PBEsol on HSE06 geometries gives Al on Si's site next to Ga on Si's site in α-quartz SiO2 (P3221) (charge -1, spin 1/2, about C1 symmetry, nucleus: Si with 4 O at 1.58 to 1.63 Å, 3.67 Å from the atom with the most spin) a site spin magnetisation (Voronoi-cell integration) of 0.000 electrons.